elementary step CHOH* → HCO* + H* on β-Mo2N(001) (Mo/N termination); rev-vdW-DF2 (remark: this method missed its lab check; the program warned about an electronic state); barrier height from the adsorbed reactant to the transition state: 0.62 eV
the gas-phase ion-pair formation e⁻ + ZrCl4(NCMe) → ZrCl3(NCMe)⁺ + Cl⁻ + e⁻, NCMe: acetonitrile; r2SCAN-D4//ωB97X-D3(BJ) (remark: not checked against measurements); thermodynamic energy threshold E_thr at 0 K: 6.95 eV
(2×2) phase of fcc-site O on Ir(111) at 1/4 ML coverage, C atom (bonded to 3 H and C; one of 2 alike) of intact adsorbed acetone, coverage 0.98 per nm²; RPBE ΔSCF on r2SCAN+rVV10 geometries (remark: not checked against measurements); core-level C 1s binding-energy shift (relative to C bonded to 3 H and C in gaseous acetone, after adding the adsorbate-free surface's work function): -0.85 eV
gas-phase dissociative ionization e⁻ + tBuCl → CH3CCl(CH2)CH3 + H⁺ + 2 e⁻, parent molecule: tert-butyl chloride; r2SCAN-D4//ωB97X-D3(BJ); thermodynamic energy threshold E_thr at 0 K: 17.67 eV
the aqueous oxidation of the Ga-Sb bond of GaCl2(H2O)-SbH2 (a cluster model of GaSb) by Br2, 3 further explicit waters, etchant at 1 mol/L, multistep oxidation; LC-ωPBE-D3(BJ)/SMD//B3LYP-D4 (remark: this method missed its lab check; no saddle was found, so a constrained structure stands in for it; includes the metal's uptake of water; the metal may hold too few waters); Gibbs energy of the Sb–Br bond-forming transition state (TS2) at 25 °C measured from the reactants at infinite separation: -170.4 kJ mol⁻¹
coherent epitaxial Ag film on Rh(110); DFT (PBEsol) (remark: the same calculation in r2SCAN+rVV10 missed its lab check on wetting); incremental formation energy per atom of layer 1 vs. unstrained bulk metal (negative values indicate wetting): -0.48 eV; differential formation energy per atom of monolayer 2 (reference: unstrained bulk metal): -0.02 eV; differential formation energy per atom of monolayer 3 (reference: unstrained bulk metal): 0.06 eV; formation energy of the first monolayer per unit area, from the bulk metal and the bare substrate: -0.76 J m-2; Eb per atom at 1 ML vs. free atoms (positive = bound): 3.57 eV; energy per atom for the first ML to go subsurface, under the outermost substrate layer: 1.34 eV
monoclinic hafnium oxide, nickel interstitial defect (Ni_i), charge +2, no free-carrier scattering, 1e20 defects/cm³, averaged over directions; r2SCAN + T-matrix and Boltzmann transport (remark: this method missed its lab check on dopants that give free carriers; the defect's scattering is probably a little low; the host's anharmonic force constants fit less well than usual); lattice thermal conductivity (T = 300 K, boundary mean free path Λb = 20 nm): 4.77 W m⁻¹ K⁻¹; lattice thermal conductivity (T = 300 K, boundary mean free path Λb = 100 nm): 7.25 W m⁻¹ K⁻¹; lattice thermal conductivity (T = 300 K, boundary mean free path Λb = 1000 nm): 10.0 W m⁻¹ K⁻¹
atomic O adsorbed on α-quartz SiO2(0001) with 9.7 F per nm², coverage 0.70 per nm²; r2SCAN+rVV10 (remark: a bond of the surface opens); surface deformation energy: 3.86 eV; interaction energy between the distorted adsorbate and distorted surface: -4.88 eV; nonlocal dispersion contribution to the adsorption energy: -0.08 eV; ΔZPE of adsorption: 0.10 eV; harmonic wavenumber of the highest-frequency adsorbate mode: 973 cm-1
Zr2Al4C5 [R-3m], r2SCAN structure; r2SCAN + spin-orbit coupling + Boltzmann transport with a constant mean free path (remark: the same calculation in r2SCAN missed its lab check; so anisotropic that a polycrystal's value can lie far from the mean); ordinary Hall coefficient for B ∥ a and ωcτ ≪ 1 at 295 K (RH < 0 for electrons): 15.7 ×10⁻¹⁰ m³/C; initial slope dρ_H/dB of the ordinary Hall resistivity at 295 K for B ∥ c (negative if electron-like): -2.96 ×10⁻¹⁰ m³/C; low-field ordinary Hall constant at 295 K, averaged over field directions (positive if hole-like): 9.51 ×10⁻¹⁰ m³/C
Ni2In3 [P-3m1], r2SCAN structure; HSE06 + Boltzmann transport with a constant mean free path (remark: the same calculation in r2SCAN missed its lab check); Hall carrier density at 295 K from the absolute value of the average Hall coefficient: 3.35 ×10²² cm⁻³; Hall mobility at 295 K normalized to a 1 nm mean free path: 1.37 cm² V⁻¹ s⁻¹
Fe impurity at the Sigma 3 (111) symmetric tilt boundary about [1-10] in bcc Mo, one solute atom per 0.69 nm²; DFT (r2SCAN) (remark: not checked against measurements); energy change on moving the solute from a substitutional site in bulk Mo to its most stable site on either fracture surface: -0.62 eV
coherent epitaxial Re film on Pt(100); rev-vdW-DF2 (remark: the same calculation in r2SCAN+rVV10 missed its lab check on wetting); incremental formation energy per atom of layer 1 vs. unstrained bulk metal (negative values indicate wetting): 0.94 eV; differential formation energy per atom of monolayer 2 (reference: unstrained bulk metal): -0.27 eV; differential formation energy per atom of monolayer 3 (reference: unstrained bulk metal): 0.04 eV; formation energy of the first monolayer per unit area, from the bulk metal and the bare substrate: 1.93 J m-2; Eb per atom at 1 ML vs. free atoms (positive = bound): 7.14 eV; energy per atom for the first ML to go subsurface, under the outermost substrate layer: -1.52 eV
Si on Ga's site with added H near the interface of amorphous HfO2 on amorphous InGaZnO4, 2.8 Å into the amorphous InGaZnO4 from interface 1; HISS (remark: one site in one model; includes a wider rearrangement of the stack; not checked against measurements); E_reaction (passivation, H2 reservoir) at EF = E_midgap of amorphous InGaZnO4, negative for exothermic: -2.34 eV
HfAs2 [Pnma], r2SCAN structure, axes b < a < c; LAK + Boltzmann transport with a constant mean free path (remark: not checked against measurements); [ρ(B) − ρ(0)]/ρ(0) (orbital, B ⊥ J, mean of three axes, Bλ = 100 T nm): 3.5 %; [ρ(B) − ρ(0)]/ρ(0) (orbital, B ⊥ J, mean of three axes, Bλ = 1000 T nm): 100 %; orbital Δρ/ρ (B ∥ I, three-axis average, Bℓ = 100 T nm): 1.5 %; orbital Δρ/ρ (B ∥ I, three-axis average, Bℓ = 1000 T nm): 17 %
HfO2:Ti (6.25 cat%) in the monoclinic P21/c phase, clamped to the polar phase's (111) plane at 0% biaxial strain, in its own lowest orientation, one quasi-random Hf30Ti2O64 cell; DFT (LDA) (remark: not checked against measurements; the monoclinic phase is strongly distorted); short lattice constant of the pseudocubic cell: 4.994 angstrom; second-longest pseudocubic lattice parameter: 5.103 angstrom; long-axis lattice parameter of the pseudocubic cell: 5.323 angstrom
gaseous PBr, name: phosphorus monobromide; ωB97X-D3(BJ); P partial atomic charge (Hirshfeld): 0.05 e; Br partial atomic charge (Hirshfeld): -0.05 e; Hirshfeld Nα − Nβ for the P atom: 1.72; Hirshfeld Nα − Nβ for the Br atom: 0.28
bimolecular oxidative-addition reaction between PtCl2(CO)(g) and CH3OH(g) producing PtH(CH3O)Cl2(CO)(g); transition-state theory with Eckart tunneling on CCSD(T)//ωB97X-D3(BJ) (remark: the same calculation in ωB97M-V missed its lab check on rates; may be far slower at low pressure; the pair may be trapped as a complex; its basis overbinds saddles with such heavy atoms, so the barrier is probably too low); log10 of the high-pressure-limit rate constant (cm³ molecule⁻¹ s⁻¹) at 100 °C: -23.6; log10 of the high-pressure-limit rate constant (cm³ molecule⁻¹ s⁻¹) at 200 °C: -21.6; log10 of the high-pressure-limit rate constant (cm³ molecule⁻¹ s⁻¹) at 300 °C: -20.3; log10 of the high-pressure-limit rate constant (cm³ molecule⁻¹ s⁻¹) at 400 °C: -19.4
gas-phase reaction SiI3CH2CHCH2 → SiI2CHCHCH2 + HI; CCSD(T)//PBE0-D3(BJ) (remark: not checked against measurements); heat of reaction, ΔH, at 298 K: 278.5 kJ mol⁻¹
Mg/Si co-substituted wurtzite Al0.75Sc0.25N with cation-site fractions of 4.17% Mg and 4.17% Si, stress-free, one quasi-random Al32Sc12Si2Mg2N48 cell; hybrid DFT (HSE06) (remark: not checked against measurements); cell parameter a: 3.225 angstrom; cell parameter c: 4.995 angstrom
first reaction intermediate formed when H3PO4 breaks the Ge-O bond of GeF3-OGe(OH)3 (a model cluster for GeO2) in water, 3 further explicit waters, etchant at 1 mol/L, associative path; at this point: adduct; ωB97M-V/SMD//B3LYP-D4; WBI of the Ge–O bond to the leaving group: 0.74; IAO atomic charge at the Ge centre: 1.89 e; IAO charge on the leaving O: -0.93 e
SiH3N(CH3)2* dissociation to N(CH3)2* and SiH3* on the silicon-terminated (021) surface of C49-phase TiSi2 (a < c < b setting); rev-vdW-DF2 (remark: the surface itself rearranges; the barrier may be too low, as DFT didn't follow the whole path); d(N–Si) at the transition state for the bond being cleaved: 2.83 angstrom; magnitude of the TS imaginary frequency with the slab atoms held fixed: 48 cm-1; net Bader charge on the adsorbate in the activated complex: -1.09 e; ΔZPE‡ (forward): -0.04 eV
isolated slab with 8 metal-atom layers built from bulk ferroelectric Pca21 ZrO2 in the (100) orientation, polar axis c, bare; r2SCAN+rVV10 (remark: not checked against measurements); average cation Bader charge in cation layer 1 from the surface (averaged over both surfaces): 2.60 e; average cation Bader charge in cation layer 2 from the surface (averaged over both surfaces): 2.67 e; average cation Bader charge in cation layer 3 from the surface (averaged over both surfaces): 2.68 e; average cation Bader charge in cation layer 4 from the surface (averaged over both surfaces): 2.68 e
H2 adsorbed on TiN(100) exposing both N and Ti atoms; optB88-vdW//rev-vdW-DF2 (remark: the same calculation in rev-vdW-DF2 missed its lab check on binding energies); free energy of adsorption with harmonic vibrational contributions at 200 °C and 10 Pa: 0.78 eV; free energy of adsorption with harmonic vibrational contributions at 300 °C and 10 Pa: 0.95 eV; free energy of adsorption with harmonic vibrational contributions at 400 °C and 10 Pa: 1.13 eV
gaseous SbH2(NMe2), name: (dimethylamido)dihydridoantimony; ωB97M-V//ωB97X-D3(BJ); energy change of the cation on relaxation from the neutral geometry: -0.67 eV